Computed values

CuI, sheet
functional: PBEsol+D3(BJ)+SOC
ionisation energy: 4.44 eV